DFT results

| formula | space group | system | method | DOS near EF (about ±0.2 eV) [states/eV per atom] | mean magnitude of the group velocity on the Fermi surface [10⁵ m/s] | spin polarisation near the Fermi level [%] | maximum site-projected spin moment [Bohr magnetons] | ΔE vs. the undeformed cell [meV per atom] | average in-plane stress (σxx + σyy)/2 (tensile > 0) [GPa] |
|---|---|---|---|---|---|---|---|---|---|
| NiPtCo | Imm2, #44 | +2% isotropic strain within the (001) plane | DFT-PBE | 1.011 | 3.094 | -66.27 | 1.998 | 10.08 | 6.897 |